Simulation summary

Formula	Space group	System	Theory	Remark	Result
4H-SiC	P63mc	B on Si's site next to C on Si's site, 4H polytype, charge 0, spin 1/2, on the quasi-cubic site of Si and the quasi-cubic site of Si, about C1 symmetry, nucleus: C with 1 C at 1.67 Å and 3 Si at 1.92 to 1.94 Å, 2.53 Å from the atom with the most spin	r2SCAN on HSE06 geometries	in a test radical the isotropic part was over 25% off the all-electron value	isotropic ¹³C hyperfine coupling a 53.3 MHz; axial ¹³C hyperfine coupling b (A∥ = a + 2b) 5.93 MHz
carbon (C)	Fd-3m	Mg_C-H_i pair, charge +1, spin 1, about C3v symmetry, nucleus: C with 4 C at 1.47 to 1.56 Å, 1.47 Å from the atom with the most spin, mean of 6 alike	HSE06	-	isotropic ¹³C hyperfine coupling a -7.39 MHz; axial ¹³C hyperfine coupling b (A∥ = a + 2b) 1.28 MHz; net spin on the atom (in its Voronoi cell) 0.009 electrons; net s spin on the atom (in its PAW sphere) -0.002 electrons; net p spin on the atom (in its PAW sphere) 0.001 electrons